Compound  Symmetry  Case  Method  Remark  Result
Au₂ZnIn₃  #224  -  WC  -  density of states N(E) averaged over approximately EF ± 0.4 eV 0.351 states/eV per atom
Pb₄Zn₄S₇Se  #156  -  DFT-r2SCAN  -  volume 26.6 Å3/atom
FeNi9Zn2  P4/mmm  -3% biaxial strain in the (001) plane  DFT-r2SCAN  -  density of states N(E) averaged over approximately EF ± 0.4 eV 0.727 states/eV per atom; DOS spin polarization near EF -50.26 %; maximum local spin moment 3.056 μ_B
SnPdTe3Se  P3m1  -  DFT-r2SCAN  -  calculated band gap 0.00 eV
WTiMo2Te8  Imm2  +2.4% uniaxial strain along [010]  r²SCAN+rVV10  -  volume 26.7 Å3/atom
HfTi₄MoSi₄  #83  +2.4% strain applied along the [110] axis  DFT-r2SCAN  -  unit-cell parameter c 3.385 Å; density 6.190 g/cc; average distance from each atom to its closest neighbor 2.517 Å; shortest center-to-vertex distance in the Ti coordination polyhedron 2.550 Å; maximum distance from Ti to its first-shell neighbors 2.712 Å; strain averaged over the two transverse directions -0.654 %
carbon dioxide phase III  -  at 4 gigapascals  HISS  -  calculated band gap 9.55 eV
C2BrNO  P-1  on the lattice of C2ClNO  r²SCAN+D3(BJ)  doubtful  hole effective mass mh* harmonically averaged over directions 2.982 m0